compound	symmetry	system	expt.	theory	remark	result
In₄P₂AsSb	P-4m2	with -0.75% equibiaxial strain applied parallel to (001)	-	PBEsol	-	cell parameter a 4.276 Å; unit cell dimension c 12.29 Å
silver copper oxide (AgCu₃O₂)	R-3m	-	-	PBE	-	cell volume per atom 14.7 Å³ per atom
NaLiNb2O6	R3m	-	-	LDA	doubtful: it includes the strain energy of another functional's geometry	enthalpy of formation -2.87 eV/atom
white tin (Sn)	-	(1 1 0) facet, film 12.4 angstroms in thickness	Sn (I41/amd): mean surface energy 0.685 J/m² (at the melting point)	LDA	doubtful: it includes the strain energy of another functional's geometry	surface energy σ 0.74 J m-2